DFT results

With rev-vdW-DF2, we obtain for an ordered monolayer of the sulfonic acid C10H5F17O3S (R-SO3H → RSO3* + H*, R = 1H,1H,2H,2H-perfluorodecyl, H* on a surface anion) on clean β-Ga₂O₃(010) slab (2.91 × 10¹⁴ molecules/cm², 2 per cell) a N_gauche in the tails of 0 per cell, a mean number of adsorbate–substrate bonds of 1.5 per molecule and an average length of the bonds between the molecule's oxygen and surface gallium of 1.93 Å. Calculations on an ordered monolayer of the carboxylic acid C12H25NO2 (R-COOH → RCOO* + H*, R = 11-aminoundecyl, H* on a surface anion) on clean rutile TiO₂(110) (5.23 × 10¹⁴ molecules/cm², 2 per cell) with rev-vdW-DF2 (remark: sensitive to the slab's thickness; not every molecule is bonded to the surface; protons moved, so the layer isn't quite the equation's product) yield a N_gauche in the tails of 0 per cell, a mean number of adsorbate–substrate bonds of 1 per molecule and an average length of the bonds between the molecule's oxygen and surface titanium of 2.06 Å. Calculations on an ordered monolayer of the alcohol C10H5F17O (R-OH → RO* + H*, R = 1H,1H,2H,2H-perfluorodecyl, H* on a surface anion) on bare AlN(10-10) (2.16 molecules per nm², 1 per cell) with rev-vdW-DF2 yield a N_gauche in the tails of 0 per cell, a mean number of adsorbate–substrate bonds of 2 per molecule, an adsorbate–substrate bond distance r(O–Al) of 1.74 Å and an adsorbate–substrate bond distance r(F–Al) of 2.15 Å. With rev-vdW-DF2, we obtain for an ordered monolayer of the carboxylic acid C5H10O2 (R-COOH → RCOO* + H*, R = butyl, H* on a surface anion) on bare (101̄0)-oriented GaN surface (3.04 × 10¹⁴ molecules/cm², 1 per cell) a N_gauche in the tails of 0 per cell, a mean number of adsorbate–substrate bonds of 2 per molecule and an average length of the bonds between the molecule's oxygen and surface gallium of 1.98 Å. With rev-vdW-DF2, we obtain for an ordered monolayer of the alkyne C20H38 (R-C≡CH → RCC* + ½ H2, R = octadecyl) on bare (100)-oriented TiN surface (3.74 × 10¹⁴ molecules/cm², 1 per cell) a N_gauche in the tails of 0 per cell, a mean number of adsorbate–substrate bonds of 1 per molecule and an adsorbate–substrate bond distance r(C–Ti) of 2.08 Å. With rev-vdW-DF2, we obtain for an ordered monolayer of the amine C8H19N (R-NH2 → RNH2*, R = octyl) on pristine (0001) surface of hexagonal La₂O₃ (3.74 × 10¹⁴ molecules/cm², 2 per cell) a N_gauche in the tails of 0 per cell, a mean number of adsorbate–substrate bonds of 1 per molecule and an average length of the bonds between the molecule's nitrogen and surface lanthanum of 2.74 Å. Calculations on an ordered monolayer of the thiol C12H26S (R-SH → RS* + ½ H2, R = dodecyl) on pristine Ni(111) (5.5 × 10¹⁴ molecules/cm², 2 per cell) with rev-vdW-DF2 (remark: not fully relaxed) yield a N_gauche in the tails of 0 per cell, a mean number of adsorbate–substrate bonds of 3 per molecule and an average length of the bonds between the molecule's sulfur and surface nickel of 2.32 Å. Calculations on an ordered monolayer of the thiol C4H10S (R-SH → RS* + ½ H2, R = butyl) on pristine Pd(111) (5.09 × 10¹⁴ molecules/cm², 1 per cell) with rev-vdW-DF2 (remark: r2SCAN+rVV10's magnetism here may be an artefact) yield a N_gauche in the tails of 0 per cell, a mean number of adsorbate–substrate bonds of 3 per molecule and an average length of the bonds between the molecule's sulfur and surface palladium of 2.46 Å.